{"compound": "amorphous Ga2O3", "system": "O atom (bonded to 3 Ga; 2.96 Å from the defect) at an O vacancy (charge +2; the missing O was bonded to 3 Ga; nearest metals Ga at 1.7 Å, Ga at 2.0 Å, Ga at 2.8 Å, Ga at 3.3 Å and Ga at 3.3 Å)", "method": "DFT-r2SCAN", "remark": "not checked against measurements; a learned potential made the glass; includes a lasting rearrangement of the glass; without the cell's charged background, about 0.2 eV higher per unit of positive charge; with the core hole its sign may differ", "initial-state O 1s binding-energy shift (relative to its element's mean in the defect-free film) [eV]": -0.07, "initial-state O 1s binding-energy shift (relative to the same atom without the defect) [eV]": 0.13}
{"compound": "hexagonal GeO2", "system": "Al_Ge-Hf_Ge, charge 0, spin 1/2, about C1 symmetry, nucleus: Al with 4 O at 1.71 to 1.81 Å, part of the defect, 1.81 Å from the atom with the most spin", "method": "DD-PBE0 on HSE06 geometries", "remark": "HSE06, which gave the structure, may spread the hole too far", "quadrupole coupling eQVzz/h of ²⁷Al [MHz]": 14.4, "net spin on the atom (in its Voronoi cell) [electrons]": -0.013}
{"compound": "V_Si near the HfO2/Si(001) interface", "system": "0.3 Å into the Si from interface 2, the lower (001) face of Si against HfO2, at a site bonded to 2 O + 2 Si, Fermi level at the VBM of Si, against Si", "method": "DFT-HSE06", "remark": "one site in one model; not converged with the cell's size; not checked against measurements", "formation energy (charge -3) [eV]": 5.96}
{"compound": "cubic ZnSe", "system": "C_Zn center", "method": "r2SCAN with HSE06 band edges", "remark": "a charge may not be stable; the host's gap may be too narrow", "transition level above valence band (+1/0) [eV]": 1.19, "transition level below conduction band (+1/0) [eV]": 1.23, "transition level above valence band (0/-1) [eV]": 1.23, "transition level below conduction band (0/-1) [eV]": 1.19, "transition level above valence band (-1/-2) [eV]": 2.24, "transition level below conduction band (-1/-2) [eV]": 0.18}
{"compound": "F2 on a Ge(100)-(2×1) slab whose dimers each hold one OH and one H, with all OH on the same side of the row", "system": "coverage 0.78 per nm², reacted: split into 2 × F (on Ge), 1 F-F bond opened", "method": "RPBE-D3//r2SCAN+rVV10", "remark": "not checked against measurements", "reactive adsorption energy from the gas (negative if exothermic) [eV]": -5.88}
{"compound": "wurtzite ZnO", "space_group": "P63mc", "system": "Cu_Zn-S_O, charge 0, spin 1/2, about Cs symmetry, nucleus: O with 1 Cu at 1.91 Å and 3 Zn at 1.96 to 1.98 Å, 1.91 Å from the atom with the most spin, mean of 2 alike", "method": "r2SCAN on HSE06 geometries", "quadrupole coupling eQVzz/h of ¹⁷O [MHz]": 0.79, "net spin on the atom (in its Voronoi cell) [electrons]": 0.086}
{"compound": "reduced-density amorphous InGaZnO4 (ρ = 5.24 g cm⁻³)", "system": "O atom (of a hydroxyl; neighbours Zn at 1.97 Å (which has 4 O), In at 2.12 Å (4 O), In at 2.49 Å (6 O); H at 0.975 Å; 0.97 Å from the defect) at interstitial H (charge +1; as a hydroxyl; nearest metals Zn at 2.4 Å, In at 2.6 Å, In at 2.9 Å, In at 3.1 Å and Ga at 3.2 Å), 1 eV broadening, energy scale calibrated to ZnO's measured peak", "method": "r2SCAN with half a core hole", "remark": "not checked against measurements; a learned potential made the glass", "peak cross-section of the O K-edge absorption (the only peak) [Mb]": 1.41}
{"compound": "dissociation of adsorbed HI into H* and I* on Mo(321) at an I precoverage of 6.3 nm⁻²", "system": "1.11 nm² cell", "method": "rev-vdW-DF2", "remark": "this method missed its lab check on clean surfaces' barriers", "reverse activation barrier from the separately adsorbed products [eV]": 1.93}
{"compound": "amorphous SiO2 with 4.1 OH per nm²", "system": "band of the N-C stretch of CH3 bonded to N (mixed with the C-C stretch of CH3 bonded to C; one mode per cell) at the reacting site after the step (O)2Hf(NEtMe)2* + H2O → (O)2Hf(NEtMe)(OH)* + HNEtMe (earlier: Hf(NEtMe)4 binds at O-H and loses NEtMe as HNEtMe, then the grafted group loses NEtMe as HNEtMe to another O-H), 1.5 nm² cell", "method": "r2SCAN+rVV10", "remark": "not checked against measurements; one small patch, and a learned potential made the glass; the product may have lower forms", "infrared intensity (per cell, field normal to the surface) [km/mol]": 0.9}
{"compound": "OH-modified Si(111) with one Si–OH bond at every surface Si atom", "system": "band of the Si-O stretch of OH bonded to Si (one mode per cell), 1.2 nm² cell", "method": "DFT-PBEsol", "remark": "not checked against measurements; an idealized termination; rough, from few k-points", "infrared intensity (per cell, summed over both in-plane directions) [km/mol]": 63}
{"compound": "gas-phase oxidative addition of HI at Ir(hfac)(CO) to form IrH(hfac)I(CO)", "system": "hfac: hexafluoroacetylacetonate", "method": "ωB97X-D3(BJ)", "reaction entropy at 298 K and 1 bar [J/(mol K)]": -148.8, "zero-point contribution to the reaction enthalpy [kJ/mol]": 10.2}
{"compound": "CuCl(110)", "system": "ligand transfer Cl* + SiI(CH3)3 → I* + SiCl(CH3)3, which hands I to a top Cu atom (originally bonded to 3 Cl), 1.60 nm² cell", "method": "RPBE//r2SCAN+rVV10", "remark": "r2SCAN+rVV10 missed its lab check on barriers; the whole slab distorted, so it may not be the real surface", "activation barrier (from the adsorbed state) [eV]": 1.16, "transition-state energy (relative to the separated reactants) [eV]": 1.46, "reverse barrier (from the adsorbed products) [eV]": 1.05, "overall barrier (largest rise from any state to a later one, desorption included) [eV]": 1.46}
{"compound": "dangling-bond center Ga2Al≡As• near the interface between Al2O3 and an As-terminated GaAs(001) substrate", "system": "1.0 Å into the GaAs from interface 2, the lower As-terminated (001) face of GaAs against Al2O3, total charge -1, reaction: As-H + H in a bond of the channel → bare As + H2", "method": "DFT-r2SCAN", "remark": "one path at one site in one model; a route with other bond changes is lower; the bonds that change differ from those named; only H's modes are counted; not checked against measurements", "zero-point correction to the forward barrier (with hydrogen) [eV]": -0.090, "zero-point correction to the forward barrier (with deuterium) [eV]": -0.064, "zero-point correction to the reverse barrier (with hydrogen) [eV]": -0.087, "zero-point correction to the reverse barrier (with deuterium) [eV]": -0.061, "zero-point correction to the reaction energy (with hydrogen) [eV]": -0.003, "zero-point correction to the reaction energy (with deuterium) [eV]": -0.002}
{"compound": "ordered Hf0.5Zr0.5O2", "space_group": "Pc", "system": "Al_Hf-Ti_Hf, polar orthorhombic phase, Hf and Zr in alternate (001) planes, charge -2, spin 1/2, about C1 symmetry, nucleus: O with 1 Ti at 2.07 Å, 1 Zr at 2.10 Å and 1 Hf at 2.13 Å, 2.07 Å from the atom with the most spin", "method": "PBEsol on HSE06 geometries", "isotropic ¹⁷O hyperfine coupling a [MHz]": 4.60, "axial ¹⁷O hyperfine coupling b (A∥ = a + 2b) [MHz]": -1.86, "quadrupole coupling eQVzz/h of ¹⁷O [MHz]": 1.68, "net spin on the atom (in its Voronoi cell) [electrons]": 0.015}
{"compound": "a-La2O3", "system": "reaction La-O + HBr → La-Br + H-O of one molecule with one La-O bond, at one 2.41 Å bond picked as typical, with the attacked La bonded to 6 O, and the leaving O to 4 La at angles of 95°, 98° and 110° to the bond", "method": "r2SCAN+rVV10", "remark": "a learned potential made the glass; other bonds change too; the molecule falls apart with no barrier; the attacked bond doesn't fully break", "zero-point correction to the reaction energy (from the free gas and the empty glass) [eV]": 0.17}
{"compound": "Y–O bond cleavage in YCl2(H2O)-OY(OH)2(H2O) (a cluster model of Y2O3) by HF together with H3O⁺ in aqueous solution", "system": "3 further explicit waters, etchant at 1 mol/L, its parts already together, a path on which the metal first binds the new group", "method": "PBE0-D3(BJ)/SMD//B3LYP-D4", "remark": "this method missed its lab check; the metal has fewer neighbors than in many solids, so may react far more easily than its film; the metal may hold too few waters; ωB97M-V's barriers on metals are below measured ones; forms with a further bridge, which can be much lower, were left out", "Gibbs energy barrier at 25 °C (largest rise from the reactants or any minimum reached first) [kJ/mol]": 35.9, "log10 of the Eyring rate per bond in s⁻¹ (25 °C, 1 mol/L of preassociated etchant)": 6.5}
{"compound": "reaction Ir(CH2CHCHCH2)(Cp)* → Ir(cyclo[CCHCHCHCH])(CH2CHCHCH2)* + H* on Ir(211)", "method": "harmonic transition-state theory on rev-vdW-DF2", "remark": "this method missed its lab check on barriers; an adsorbate's ring lies on the surface, and has nearly left its metal", "log10 of the backward rate constant in s⁻¹ (300 °C, per site at unit coverages)": -6.0}
{"compound": "TiB2", "space_group": "P6/mmm", "system": "vanadium diffusion by exchange with a vacancy, on Ti's site, paired with a vacancy of Ti", "method": "DFT-r2SCAN", "Bader charge of V (at the transition state) [e]": 1.21, "magnetic moment of V (at the transition state) [μB]": 1.13, "relaxation volume (at the transition state) [Å³]": 3.3, "shortest V-B distance (at the transition state) [Å]": 2.05, "shortest V-Ti distance (at the transition state) [Å]": 2.66}
{"compound": "monoclinic HfO2", "space_group": "P21/c", "system": "In_Hf-Ti_Hf, charge -1, atom: Ti with 7 O at 1.83 to 2.40 Å, part of the defect", "method": "r2SCAN ΔSCF", "remark": "such values missed their lab check, which had only other elements", "core-level Ti 2p binding-energy shift (relative to Ti on Hf's site at charge 0) [eV]": -0.31, "initial-state part of the Ti 2p shift (relative to Ti on Hf's site at charge 0) [eV]": -0.38, "final-state (screening) part of the Ti 2p shift (relative to Ti on Hf's site at charge 0) [eV]": 0.07}
{"compound": "amorphous Ga-Zn oxide (Ga:Zn = 5:1)", "system": "Ga atom (neighbours O at 1.84, 1.86, 1.87 and 1.94 Å; nearest metal Ga at 2.97 Å; 2.35 Å from the defect) at interstitial H (charge +1; as a hydroxyl; nearest metals Ga at 2.3 Å, Ga at 2.8 Å, Ga at 2.9 Å, Zn at 2.9 Å and Ga at 3.1 Å)", "method": "DFT-r2SCAN", "remark": "such values missed their lab check; a learned potential made the glass", "quadrupole coupling C_Q of ⁷¹Ga [MHz]": -14.0, "field-gradient asymmetry η": 0.87}
{"compound": "non-crystalline In–Ga–Zn oxide with [In]:[Ga]:[Zn] = 1:4:1", "system": "O atom (of a hydroxyl; neighbours Ga at 1.84 Å (which has 4 O), Zn at 2.05 Å (4 O); H at 0.981 Å; 0.98 Å from the defect) at interstitial H (charge +1; as a hydroxyl; nearest metals Ga at 2.4 Å, Zn at 2.5 Å, Ga at 3.1 Å, Ga at 3.2 Å and Ga at 3.3 Å)", "method": "LAK on r2SCAN geometries", "remark": "such values missed their lab check; a learned potential made the glass; includes a lasting rearrangement of the glass", "quadrupole coupling C_Q of ¹⁷O [MHz]": 7.34, "field-gradient asymmetry η": 0.74}
{"compound": "reaction CCHCHCHCC* + O* → CCCHCHCC* + OH* on the Rh(100) surface", "method": "r2SCAN+rVV10//rev-vdW-DF2", "remark": "the same calculation in rev-vdW-DF2 missed its lab check", "activation barrier from the separately adsorbed reactants [eV]": 1.61}
{"compound": "Langmuir–Hinshelwood reaction between Si3H8* and I* giving SiH3SiH2SiH2* and HI* on Si-terminated HfSi(210) (axis convention b < c < a)", "method": "r2SCAN+rVV10//rev-vdW-DF2", "remark": "the same calculation in rev-vdW-DF2 missed its lab check; an adsorbate has partly split", "activation barrier from the separately adsorbed reactants [eV]": 1.24}
{"compound": "GaN(10-10), with one NH2 on each top Ga and one H on each top N, after replacing 4.1 NH2 per nm² by F", "system": "0.99 nm² cell", "method": "HSE06//r2SCAN+rVV10", "highest occupied level of the slab's upper half (relative to vacuum) [eV]": -7.30, "lowest unoccupied level of the slab's upper half (relative to vacuum) [eV]": -3.69}
{"compound": "Cu", "space_group": "Fm-3m", "system": "(100) cleavage with Hf replacing Cu atoms at the fracture plane, 3.92 Hf per nm² or 1 per 4 primitive cells of the plane, neutral cell, cut between atomic planes 1.79 Å apart", "method": "DFT-r2SCAN", "remark": "not checked against measurements", "relaxed work of separation (both faces together) [J/m²]": 3.44}
{"compound": "V_O defect in the vicinity of the interface between HfO2 and the In-terminated (001) surface of InP", "system": "0.3 Å into the amorphous HfO2 from interface 1, the upper cation-terminated (001) face of InP against HfO2, at a site bonded to 1 Hf + 2 In, Fermi level at the VBM of InP, against O2 molecules", "method": "DFT-r2SCAN", "remark": "one site in one model; includes a wider rearrangement of the stack; not converged with the cell's size; a lower structure may be missing; not checked against measurements", "formation energy (charge +2) [eV]": -0.06}
{"compound": "Ru(0001) slab with an ordered (2×2) overlayer of O adatoms in threefold hcp positions (¼ monolayer)", "system": "Cl atom (bonded to W, and to 2 Ru of the surface) of intact adsorbed WOCl4, coverage 0.99 per nm²", "method": "r2SCAN on r2SCAN+rVV10 geometries", "remark": "at best metastable, as a reacted form is lower", "Bader charge of Cl (ground state) [e]": -0.44, "Bader charge of Cl (with the core hole, counting its charge) [e]": -0.01, "adsorbate's gain of Bader electrons with the core hole (which overstates the charge transfer)": 0.67}
{"compound": "single F atom inserted into amorphous Cu50Ta50", "system": "mean over cells, without zero-point energy", "method": "PBEsol on rescaled r2SCAN geometries", "remark": "not checked against measurements; a learned potential made the glass", "solution energy at the most stable site (per atom, from F2 gas) [eV]": -2.25}
{"compound": "non-crystalline In-Ga oxide of metal composition In:Ga = 1:5", "system": "O atom (bonded to 3 Ga; 3.17 Å from the defect) at an O vacancy (charge 0; the missing O was bonded to 1 In and 2 Ga; nearest metals Ga at 1.3 Å, Ga at 1.4 Å, In at 2.6 Å, Ga at 3.3 Å and In at 3.7 Å)", "method": "DFT-r2SCAN", "remark": "such values missed their lab check; a learned potential made the glass", "quadrupole coupling C_Q of ¹⁷O [MHz]": 2.90, "field-gradient asymmetry η": 0.86}
{"compound": "non-crystalline In–Ga–Zn oxide with [In]:[Ga]:[Zn] = 1:2:1", "system": "Zn atom (neighbours O at 1.94, 2.03 and 2.05 Å; H at 1.64 Å; nearest metal Ga at 3.15 Å; 1.64 Å from the defect) at interstitial H (charge -1; as H on metal; nearest metals Zn at 1.6 Å, Ga at 1.9 Å, Ga at 3.0 Å, Ga at 3.1 Å and Ga at 3.2 Å)", "method": "DFT-r2SCAN", "remark": "such values missed their lab check; a learned potential made the glass; usually not the lowest form at this charge", "quadrupole coupling C_Q of ⁶⁷Zn [MHz]": 11.0, "field-gradient asymmetry η": 0.38}
{"compound": "alpha-Al2O3", "space_group": "R-3c", "system": "Zn_Al-Va_Al, charge -1, spin 3/2, about C1 symmetry, nucleus: Al with 6 O at 1.82 to 2.00 Å, 3.71 Å from the atom with the most spin, mean of 2 alike", "method": "r2SCAN on HSE06 geometries", "remark": "the ground state is unsure; the isotropic part lacks core polarization", "isotropic ²⁷Al hyperfine coupling a [MHz]": -7.08, "axial ²⁷Al hyperfine coupling b (A∥ = a + 2b) [MHz]": 0.40}
{"compound": "the reaction SiH3N(CH3)2* → N(CH3)2* + SiH3* on Si-terminated PtSi(011) (axes b < a < c) precovered with 3.8 PF3 per nm²", "system": "1.58 nm² cell", "method": "harmonic transition-state theory on RPBE//rev-vdW-DF2", "remark": "the barrier may be far too high, as the path may not begin at the reactant's lowest pose; counts from the reactant's rearranged layer; the top may be too high, as its layer is in a higher form than the reactant's; any barrier to entering the layer is left out; may be too fast, as any rise to the separated fragments isn't counted", "log10 of the reaction probability per collision from the gas (300 °C, if the layer doesn't block it)": -18.0}